First-principles data

LaYO3 (P-3m1), +3.6% biaxial strain in the (0001) plane by HSE06@PBE → computed band-gap energy 5.2 eV
arsenic trisulfide, atomically thin sheet by PBE → computed Eg^dir 1.238 eV